Simulation summary

Hf3Si (space group #221) (lattice fixed to that of Ti3Si) was studied in r2SCAN, where its near-Fermi-level density of states (DOS, window half-width ≈ 0.2 eV) equals 0.746 states/eV per atom, its Fermi velocity averaged over the Fermi surface equals 4.671 10⁵ m/s, its direction-averaged Drude plasma frequency equals 5.917 eV and its direction-averaged ρλ equals 8.017 10⁻¹⁶ Ω m². Within rSCAN, TaRh2Al3 (space group #99) (remark: doubtful: the average over energy may be far from the value at the Fermi level itself, and can even change the other way) is found to have a near-Fermi-level density of states (DOS, window half-width ≈ 0.2 eV) of 0.449 states/eV per atom. SbTe5 (space group #10) (ε_biax = +1% in the (001) plane) was studied in r2SCAN, where its near-Fermi-level density of states (DOS, window half-width ≈ 0.2 eV) equals 0.440 states/eV per atom, its strain-induced change in total energy equals 0.736 meV atom⁻¹ and its mean in-plane stress (negative in compression) equals 0.361 GPa. Mg4LaY (space group #216) (ε_biax = -1.5% in the (110) plane) was studied in LDA, where its near-Fermi-level density of states (DOS, window half-width ≈ 0.2 eV) equals 1.105 states/eV per atom. NbAuLi (space group Cmme) (at 6 GPa) was studied in SG4, where its near-Fermi-level density of states (DOS, window half-width ≈ 0.2 eV) equals 0.492 states/eV per atom. Within WC, TaNiGe (space group #186) is found to have a near-Fermi-level density of states (DOS, window half-width ≈ 0.2 eV) of 0.477 states/eV per atom. Within LDA (VWN), Mg3Pt2Ag (space group #123) is found to have a near-Fermi-level density of states (DOS, window half-width ≈ 0.2 eV) of 0.271 states/eV per atom. VMo5Ge2 (space group P-4m2) was studied in MS-B86bl, where its near-Fermi-level density of states (DOS, window half-width ≈ 0.2 eV) equals 0.522 states/eV per atom.